clean CaO(100) surface, reaction Ca* + NbF5(g) → [1 Nb in Ca's place, with 3 F adsorbed]* + CaF2(g) at a top Ca atom (originally bonded to 5 O), simulation cell with a 1.37 nm² cross-section parallel to the surface by HSE06-D3(BJ)//r2SCAN+rVV10 (remark: not checked against measurements) => conversion-step reaction energy (negative = exothermic) -1.85 eV
clean anatase TiO2(101), reaction Ti* + WCl6(g) → [1 W in Ti's place, with 2 Cl adsorbed]* + TiCl4(g) at a top Ti atom (originally bonded to 5 O), simulation cell with a 1.55 nm² cross-section parallel to the surface by HSE06-D3(BJ)//r2SCAN+rVV10 (remark: not checked against measurements) => conversion-step reaction energy (negative = exothermic) -1.52 eV
bare h-La2O3(0001) slab, reaction La* + TaCl5(g) → [1 Ta in La's place, with 2 Cl adsorbed]* + LaCl3(g) at a top La atom (originally bonded to 6 O), simulation cell with a 1.20 nm² cross-section parallel to the surface by HSE06-D3(BJ)//r2SCAN+rVV10 (remark: not checked against measurements) => conversion-step reaction energy (negative = exothermic) -3.49 eV
clean CoO(100) surface, reaction Co* + BF3(g) → [1 B in Co's place, with 1 F adsorbed]* + CoF2(g) at a top Co atom (originally bonded to 5 O), simulation cell with a 1.42 nm² cross-section parallel to the surface by RPBE//r2SCAN+rVV10 (remark: not checked against measurements; its electronic state is in doubt) => conversion-step reaction energy (negative = exothermic) 1.08 eV
(111)-oriented bixbyite Y2O3 with a clean surface, reaction Y* + GaCl3(g) → [1 Ga in Y's place]* + YCl3(g) at a top Y atom (originally bonded to 5 O), simulation cell with a 1.94 nm² cross-section parallel to the surface by RPBE//r2SCAN+rVV10 (remark: not checked against measurements) => conversion-step reaction energy (negative = exothermic) 1.49 eV